First-principles data

Crystal, Symmetry, Method, Result
layered perovskite KLaTiO4, -, DFT (r2SCAN), La quadrupolar coupling magnitude 76.2 MHz; La NQR frequency ν_NQR (highest line) 16.3 MHz; EFG Vzz (Ti) 1.19 ×10²¹ V/m²; (Vxx − Vyy)/Vzz at the Ti site 0.00; Ti quadrupolar coupling magnitude 7.11 MHz; Ti NQR frequency ν_NQR (highest line) 1.52 MHz
PbBi2NpO8, Cmmm, DFT (r2SCAN), ΔEf -1.68 eV/atom
YPdBi, P63mc, DFT (r2SCAN), R at λ = 450 nm 50 %; R at λ = 550 nm 49 %; R at λ = 633 nm 46 %; R at λ = 650 nm 46 %
Pa2H2SeS, P-3m1, DFT (r2SCAN), "free-carrier plasma energy without interband screening 1.83 eV; minimum principal-axis bare plasma energy ħω_p,min 1.09 eV; position of the lowest plasmon resonance 18.26 eV; solar energy absorption of an opaque layer 57 %; visible transmittance T_vis at a film thickness of 10 nm 55 %; hyperbolic bandwidth 0.00 eV"
Sb3NS3, P63/m, r²SCAN+rVV10, ΔEf -0.13 eV/atom
Ti3Ga7, C2/m, DFT (r2SCAN), real part of the dielectric function at 633 nm 4.0; imaginary permittivity ε″ at 633 nm 25
Hf6NbRh5, Immm, DFT (r2SCAN), "free-carrier plasma energy without interband screening 3.82 eV; minimum principal-axis bare plasma energy ħω_p,min 3.33 eV; position of the lowest plasmon resonance 12.72 eV; Q_LSP (−ε′/ε″) at 633 nm 0.21; solar energy absorption of an opaque layer 39 %; visible transmittance T_vis at a film thickness of 10 nm 25 %"
RaV2F6, P-31m, r²SCAN+U, net magnetic moment μ 0.00 μB per atom